{"formula": "MgLaSn", "sg": "P63/mmc", "case": "neutral V_Mg defect, 36-atom simulation cell, with respect to the elemental phases", "xc": "PET-OMAD-S (machine-learned potential)", "remark": "doubtful: it relaxed to a cell whose proportions differ from the given one's by over 8%", "E_f [eV]": 0.2}
{"formula": "Hf3SnSe8", "sg": "P2/m", "case": "neutral O interstitial, 24-atom cell, from the pure elements", "xc": "r²SCAN+D3(BJ)", "E_f [eV]": -1.7}
{"formula": "Ti2In", "sg": "P63/mmc", "case": "neutral O_i defect, 36-atom simulation cell, with respect to the elemental phases", "xc": "BEEF-vdW", "remark": "doubtful: it includes the strain energy of another functional's geometry", "E_f [eV]": -4.4}
{"formula": "CaGa2O4", "sg": "Fd-3m", "case": "neutral V_Ca defect, 28-atom simulation cell, with respect to the elemental phases", "xc": "r2SCAN", "E_f [eV]": 9.1}